With HSE, we obtain for Sc on Zr's site next to interstitial H in monoclinic ZrO2 in P21/c (charge +1, spin 1/2, about C1 symmetry, nucleus: O with 3 Zr at 2.06 to 2.15 Å, 2.74 Å from the atom with the most spin) (remark: a lower, rearranged state exists) an integrated p spin density inside the atomic PAW sphere of 0.034 electrons.
Calculations on the silicon-silicon pair (Si_{Hf}–Si_{Hf}) in ferroelectric orthorhombic hafnium(IV) oxide (charge +1, spin 1/2, about C1 symmetry, nucleus: O with 1 Si at 1.65 Å and 2 Hf at 2.17 to 2.31 Å, 2.53 Å from the atom with the most spin) with HSE (remark: a lower, rearranged state exists; the electron may be partly the host's own) yield an integrated p spin density inside the atomic PAW sphere of 0.055 electrons.
With HSE, we obtain for Be on B's site next to N on B's site in h-BN in P63/mmc (at the measured lattice, charge 0, spin 1/2, about Cs symmetry, nucleus: N with 3 N at 1.34 to 1.40 Å, part of the defect and with the most spin) an integrated p spin density inside the atomic PAW sphere of 0.363 electrons.
With HSE, we obtain for the nitrogen-germanium pair (N_{i}–Ge_{Al}) in w-aluminium nitride (charge -1, spin 1/2, about Cs symmetry, nucleus: N with 4 Al at 1.87 to 1.90 Å, 3.24 Å from the atom with the most spin) (remark: this charge is never the stable one) an integrated p spin density inside the atomic PAW sphere of 0.012 electrons.
With HSE, we obtain for Sc on Hf's site in HfZrO4 in Pc (polar orthorhombic phase, Hf and Zr in alternate (001) planes, charge 0, spin 1/2, about C1 symmetry, nucleus: O with 2 Zr at 2.11 to 2.22 Å, 1 Hf at 2.12 Å and 1 Sc at 2.32 Å, 2.77 Å from the atom with the most spin) (remark: a lower, rearranged state exists) an integrated p spin density inside the atomic PAW sphere of 0.020 electrons.
Calculations on the oxygen-hafnium pair (O_{i}–Hf_{In}) in bixbyite diindium trioxide in Ia-3 (charge 0, spin 1/2, on the In site with 6 O at a mean 2.19 Å, about C1 symmetry, nucleus: O with 1 Hf at 2.01 Å, 1 O at 2.09 Å and 1 In at 2.10 Å, part of the defect and with the most spin) with HSE (remark: this charge is never the stable one) yield an integrated p spin density inside the atomic PAW sphere of 0.492 electrons.
Calculations on a tungsten dopant on a tin site (W_{Sn}) in rutile tin(IV) oxide (charge +1, spin 1/2, about D2h symmetry, nucleus: O with 3 Sn at 2.06 to 2.08 Å, 3.8 Å from the atom with the most spin, mean of 4 alike) with HSE (remark: sensitive to the k-mesh) yield an integrated p spin density inside the atomic PAW sphere of 0.006 electrons.
Calculations on the fluorine-magnesium pair (F_{i}–Mg_{Ga}) in wurtzite gallium mononitride in P6_3mc (charge -1, spin 1/2, about Cs symmetry, nucleus: N with 4 Ga at 1.94 to 1.96 Å, 2.77 Å from the atom with the most spin) with HSE yield an integrated p spin density inside the atomic PAW sphere of 0.053 electrons.
Calculations on the hydrogen-yttrium pair (H_{i}–Y_{La}) in hexagonal lanthanum sesquioxide (charge 0, spin 1/2, about Cs symmetry, nucleus: O with 4 La at 2.36 to 2.43 Å and 1 H at 2.46 Å, 2.46 Å from the atom with the most spin, mean of 2 alike) with HSE (remark: this charge is never the stable one) yield an integrated p spin density inside the atomic PAW sphere of 0.054 electrons.
With HSE, we obtain for the oxygen-magnesium pair (O_{C}–Mg_{C}) in diamond (carbon) (charge -1, spin 1/2, about Cs symmetry, nucleus: O with 2 C at 1.42 Å and 1 Mg at 1.75 Å, part of the defect, 2.06 Å from the atom with the most spin) an integrated p spin density inside the atomic PAW sphere of 0.057 electrons.
With HSE, we obtain for the zinc-titanium pair (Zn_{Ga}–Ti_{Ga}) in β-gallium sesquioxide in C2/m (charge +1, spin 1/2, on the Ga site with 4 O at a mean 1.84 Å and the Ga site with 6 O at a mean 2.00 Å, about C1 symmetry, nucleus: O with 3 Ga at 1.87 to 2.01 Å, 2.43 Å from the atom with the most spin) an integrated p spin density inside the atomic PAW sphere of 0.192 electrons.
Calculations on the nitrogen-hafnium pair (N_{O}–Hf_{Al}) in sapphire (aluminum(III) oxide) (charge +1, spin 1/2, about C1 symmetry, nucleus: O with 4 Al at 1.86 to 1.98 Å, 2.66 Å from the atom with the most spin) with HSE yield an integrated p spin density inside the atomic PAW sphere of 0.016 electrons.
With HSE, we obtain for Mn on Y's site in cubic Y2O3 in Ia-3 (charge -1, spin 5/2, on the Y site with 6 O at a mean 2.28 Å, about S6 symmetry, nucleus: O with 3 Y at 2.22 to 2.29 Å and 1 Mn at 2.30 Å, 2.3 Å from the atom with the most spin, mean of 6 alike) an integrated p spin density inside the atomic PAW sphere of 0.020 electrons.
With HSE, we obtain for S on O's site next to a vacancy of Zn in wurtzite ZnO in P63mc (charge +1, spin 1/2, about C1 symmetry, nucleus: O with 4 Zn at 1.92 to 1.99 Å, 3.15 Å from the atom with the most spin) an integrated p spin density inside the atomic PAW sphere of 0.017 electrons.
Calculations on the titanium-gallium pair (Ti_{Mg}–Ga_{Mg}) in magnesium monoxide in Fm-3m (charge 0, spin 1/2, about C2v symmetry, nucleus: O with 1 Ga at 2.08 Å and 5 Mg at 2.12 to 2.15 Å, 4.35 Å from the atom with the most spin, mean of 2 alike) with HSE (remark: this charge is never the stable one) yield an integrated p spin density inside the atomic PAW sphere of -0.009 electrons.
Calculations on the nitrogen-arsenic pair (N_{O}–As_{Ge}) in rutile germanium(IV) oxide (charge +1, spin 1/2, about Cs symmetry, nucleus: O with 3 Ge at 1.87 to 1.91 Å, 2.69 Å from the atom with the most spin, mean of 2 alike) with HSE yield an integrated p spin density inside the atomic PAW sphere of 0.014 electrons.
Calculations on a mercury dopant on a silicon site (Hg_{Si}) in beta-trisilicon tetranitride (charge -3, spin 1/2, about Cs symmetry, nucleus: N with 3 Si at 1.74 to 1.76 Å, 3.15 Å from the atom with the most spin) with HSE (remark: this charge is never the stable one) yield an integrated p spin density inside the atomic PAW sphere of 0.024 electrons.
With HSE, we obtain for the hydrogen-lanthanum pair (H_{i}–La_{Zr}) in zircon (ZrSiO4) (charge +2, spin 1, about C1 symmetry, nucleus: O with 1 Si at 1.66 Å and 2 Zr at 2.23 to 2.31 Å, 7.93 Å from the atom with the most spin) (remark: the defect's images may have set the spin's place) an integrated p spin density inside the atomic PAW sphere of 0.346 electrons.
With HSE, we obtain for B on Si's site next to interstitial H in HfSiO4 in I41/amd (charge -1, spin 1/2, about C1 symmetry, nucleus: O with 1 Si at 1.65 Å and 2 Hf at 2.08 to 2.26 Å, 2.79 Å from the atom with the most spin) (remark: this charge is never the stable one) an integrated p spin density inside the atomic PAW sphere of 0.031 electrons.
Calculations on Hf on Si's site next to interstitial Na in alpha-quartz SiO2 in P3221 (charge 0, spin 1/2, about C1 symmetry, nucleus: O with 1 Si at 1.60 Å and 1 Hf at 1.95 Å, 1.95 Å from the atom with the most spin) with HSE (remark: this charge is never the stable one) yield an integrated p spin density inside the atomic PAW sphere of 0.004 electrons.